Calculated properties

AlC$_{4}$N$_{14}$NaOSi$_{6}$ [No. 4] by DFT-r2SCAN → G-modulus 32 GPa, Young's modulus of elasticity 82 GPa
Co$_{3}$Mn [No. 123] by DFT-PBEsol → electron-phonon resistivity at 300 K along the direction of highest conductivity 8.31 μΩ-cm, mean current spin polarization ⟨P⟩ (e-ph scattering only) 79 %, absolute value of the average spin polarisation of the phonon-limited current 79 %, maximum current spin polarization in any direction (electron–phonon scattering only) 79 %
Cu$_{6}$O$_{4}$Sr [No. 50] by r2SCANh → ΔH$_{f}$ -0.95 eV atom⁻¹
B$_{2}$BaHfO$_{6}$ [No. 148] by DFT-HSE06 → theoretical energy band gap 6.60 eV
Sn$_{4}$Te$_{5}$Zn(01$\bar{1}$3) [No. 156] by r2SCAN+rVV10 → specific surface energy 0.38 J/m²
ordered Sr$_{4}$BeGe$_{0.5}$Si$_{2.5}$B$_{2}$O$_{14}$ [No. 1] by DFT-r2SCAN → cell volume per atom 12.2 Å^3/atom
Li$_{2}$SiO$_{3}$ (lithium metasilicate) [No. 12], (131) facet by DFT-r2SCAN → specific surface energy 0.86 J/m²
Mo4Ge3Si [R3], spin-orbit: if heavy by linear response in r2SCAN → dimensionless e-ph coupling constant 1.03
HgMn$_{2}$NiO$_{6}$ [No. 63] by r2SCAN+U → cell volume per atom 12.1 Å^3/atom
BiRhTe [No. 198], temperature: 600, bands: hse06, carriers: holes, doping: 19 by phonons at Γ and the response to a field (r2SCAN+rVV10) → AMSET input static dielectric constant ε$_{0}$ 40.7, effective POP energy 20 meV
Al$_{4}$As$_{4}$CdMn$_{5}$Se$_{6}$ [No. 160] by DFT-r2SCAN → maximum magnetic moment on an individual atom 4.22 μB, spontaneous magnetization 0.00 T, energetic preference for ferromagnetism over the lowest-lying alternative ordering -127 meV per magnetic atom
ordered Ge$_{0.5}$Si$_{0.5}$As [No. 156] by DFT-HSE06 → N$_{v}$*K* for holes (HSE06) 1.7, minimum effective mass of holes over all directions at the HSE06 level 0.11 m0, largest principal hole effective mass (HSE06) 0.65 m0, smallest HSE06 direct gap between the top two valence bands near the band edge 1.05 eV, assured HSE06 complexity factor for holes 1.7, assured valence-band density of states effective mass at the HSE06 level 0.34 m0